Simulation summary

tantalum tungsten selenide (TaWSe₄) [C2/m] was studied in PBE+D3(BJ) (remark: doubtful), where its DOS within ~0.4 eV of E_F equals 0.450 states/eV per atom.